## orthorhombic PaO2I in Cmcm, #63
r2SCAN+rVV10 results
mean Bader charge (Pa): 2.89 e
mean Bader charge (O): -1.18 e
mean Bader charge (I): -0.52 e

## monoclinic In3UI2Br6 in C2/m, #12
r2SCAN+U shifted to the HSE06 gap results
refractive index at long wavelengths: 2.55
electronic permittivity: 6.49
refractive index at 589 nm: 2.02
birefringence at long wavelengths: 0.597
birefringence at 589 nm: 0.468
onset of direct absorption at 1 per μm: 0.61 eV

## orthorhombic TlLaHgTe3 in Cmcm, #63
r2SCAN+rVV10 results
mean Bader basin volume (Tl): 31.6 Å³
mean Bader basin volume (La): 23.2 Å³
mean Bader basin volume (Hg): 26.4 Å³
mean Bader basin volume (Te): 41.6 Å³

## monoclinic Sc6As3TeS2 in C2/m, #12
r2SCAN meta-GGA results
formation energy: -1.7 eV/atom

## C26H20Eu2N4O18 in P-1
r2SCAN+rVV10 results
effective density of valence states at 300 K: 9.8e+20 per cm³
distance to the next valence band of its spin: 0.00 eV
distance to the valence top of the other spin: 0.17 eV

## trigonal SrAgRhF6 in P312, #149
r2SCAN meta-GGA results
formation energy: -2.5 eV/atom

## orthorhombic Mg3(OH)2F4 in Pnnm, #58
r2SCAN meta-GGA results
distance to the next valence band: 0.00 eV

## tetragonal La2PtCu3Ga4 in P-4m2, #115
r2SCAN meta-GGA results
nearest neighbours (Cu–Ga): 2.46 Å
nearest neighbours (Pt–Ga): 2.52 Å
nearest neighbours (La–Ga): 3.27 Å

## RbTl2HCl4 in Fmm2
r2SCAN meta-GGA results
r2SCAN gap without the coupling: 3.08 eV

## K2Mn2US6 in C2/m
r2SCAN meta-GGA results
electrons per atom (filled shells, K 3p): 6.0
band centre from the Fermi level (filled shells, K 3p): -14.22 eV
electrons per atom (filled shells, Mn 3d): 5.2
band centre from the Fermi level (filled shells, Mn 3d): -3.35 eV
electrons per atom (filled shells, U 6d): 2.6
electrons per atom (filled shells, U 5f): 2.8

## monoclinic Er(SO4)(OH) in P21/c, #14
r2SCAN meta-GGA results
remark: 4f levels left out
energy above hull: 0.0 meV/atom
density: 5.40 g/cm³

## tetragonal La2Pt3Al4Ge in P-4m2, #115
r2SCAN meta-GGA results
states at Fermi level with spin-orbit coupling: 0.52 per eV per atom

## tetragonal LaYCu2O2S2 in P4mm, #99
r2SCAN meta-GGA results
mean electron effective mass: 0.44 m_e

## tetragonal Cr5B2P in I4/mcm, #140
r2SCAN meta-GGA results
unscreened plasma energy of free electrons: 2.86 eV
least unscreened plasma energy over polarisations: 2.73 eV
sunlight absorbed by an opaque piece: 42 %
daylight through a 10 nm film: 19 %
mean interband ε2 from 800 to 2500 nm: 45

## monoclinic Rb2MnU2Se6 in C2/m, #12
r2SCAN+rVV10 results
electrons per atom (filled shells, Rb 4p): 6.0
band centre from the Fermi level (filled shells, Rb 4p): -11.78 eV
electrons per atom (filled shells, Mn 3d): 5.3
band centre from the Fermi level (filled shells, Mn 3d): -3.67 eV
electrons per atom (filled shells, U 6d): 2.4
electrons per atom (filled shells, U 5f): 2.9

## monoclinic TlWBr3Cl3 in Cm, #8
HSE06 hybrid DFT results
sizes of the largest moments within atomic spheres (W): 0.59 μB

## orthorhombic AgCuRhO4 in Imma, #74
r2SCAN+U results
site moments (Ag): 0.19 μB
site moments (Cu): -0.50 μB
site moments (Rh): 0.61 μB

## Rb4PbMg3F12 in Im-3m
r2SCAN meta-GGA results
volume: 15 Å³/atom

## hexagonal FrHg3F9 in P6/mmm, #191
r2SCAN meta-GGA results
interband ε2 (3 eV): 0.69
interband ε2 (5 eV): 1.6

## trigonal RaSr2As2 in P-3m1, #164
r2SCAN+rVV10 results
hole mass (in the ab plane): 1.2 m_e
hole mass (along c): 2.3 m_e

## cubic ScNiCuZn in F-43m, #216
r2SCAN meta-GGA results
formation energy: -0.3 eV/atom

## monoclinic copper(II) orthovanadate in P21/c, #14
r2SCAN meta-GGA results
electron density of states mass: 14 m_e
effective density of conduction states at 300 K: 1.3e+21 per cm³
distance to the next conduction band of its spin: 0.04 eV
hole mass: 2.6 m_e
hole density of states mass: 4.0 m_e
effective density of valence states at 300 K: 2e+20 per cm³

## Na2FeS2 in Ibam
r2SCAN meta-GGA results
electron mass (along c): 1.4 m_e
electron mass (along b): 6.7 m_e
electron mass (along a): 20 m_e

## NbTeSe in R3m
r2SCAN+rVV10 results
absorption of a small sphere in water (400 to 700 nm): 6.8 μm²/μm³
absorption of a small sphere in water (700 to 1350 nm): 3.7 μm²/μm³